At the PBEsol level, the (010) surface of Cd3Hg2S2Te3 (space group Cm) (8.8 Å film) shows a computed lowest direct band-gap energy E_dir of 1.123 eV. At the r2SCAN level, Cd3HgSe4 (space group Amm2, #38) shows a m_h* (harmonic average over directions) of 0.137 m_e, a Voigt–Reuss–Hill shear modulus of 14.83 GPa, a Young's modulus (Voigt–Reuss–Hill average) of 40.61 GPa, a Poisson's ratio (Voigt–Reuss–Hill average) of 0.369, a longitudinal acoustic velocity (polycrystalline average) of 3.422 km s⁻¹ and a transverse sound velocity v_t of the polycrystalline aggregate of 1.561 km s⁻¹. According to SevenNet-0 (machine-learned potential), a neutral N vacancy (site 2 of 6) in AlB2N3 (space group Pm) (48-atom cell, from the pure elements) has an E_f of 3.82 eV. At the PBEsol level, In2AlSb3 (space group Cmc2_1, #36) shows a computed electronic band gap of 0.00 eV. At the r2SCAN level, a Re dopant on a Si site (Re_Si) in 2H-SiC (space group P6_3mc, #186) (1/36 substitution) shows a net spin magnetic moment per cell of 1 Bohr magnetons. According to r2SCAN, Mg3HgTeSe3 (space group R3m, #160) has a volume of 28.7 Å³ per atom. At the PBEsol level, LaIrSb (10-10) (space group P-62m, #189) (thickness t = 6.5 Å) shows a computed electronic band gap of 0.00 eV. At the PBEsol level, the (110) surface of CaPtAs (space group Pmc21) (11.7 Å film) shows a CBM depth below vacuum of 3.62 eV. According to r²SCAN+rVV10, FeGa (space group R-3m) (remark: doubtful: it includes the strain energy of another functional's geometry) has a formation energy of -0.12 eV atom⁻¹. At the HSE06 level, Sc4Ge2O (100) (space group I4/mmm, #139) (thickness t = 10.3 Å) shows a DOS near E_F (about ±0.2 eV) of 0.642 states/eV per atom. According to r2SCAN, Fe5Pt4Pd (space group P4/mmm, #123) has a magnetic moment per atom of 1.78 Bohr magnetons per atom. According to HSE06, a neutral O vacancy (V_O) in Lu2O2Se (space group P6_3/mmc, #194) (calculated in a cell of 30 atoms) has a computed largest spacing between adjacent energy levels near the Fermi level of 1.815 eV and a computed energy gap between occupied and unoccupied states of 1.815 eV. At the r²SCAN+rVV10 level, the (010) surface of Hf2MoPtSi2 (space group Pmn21) (13.4 Å film) shows a surface energy σ of 2.97 J/m2. At the r2SCAN level, a thin film exposing the (001) face of MoIrAl (~11 Å thick ({10-10} of the parent hexagonal lattice), outermost Al replaced by Ru) shows a magnetic moment per atom of 0.28 Bohr magnetons per atom. According to HSE06, MgAgCl3 (10-10) (space group P-31m, #162) (thickness t = 11.4 Å) has a CBM depth below vacuum of 3.72 eV. According to r²SCAN+SOC, Y2PtTe (11-20) (space group R3m, #160) (thickness t = 12.4 Å) has an electron work function of 3.39 eV.